{"compound": "SrZr3N4", "space_group": "#221", "system": "(110) facet", "method": "r²SCAN+rVV10", "work function [eV]": 2.0}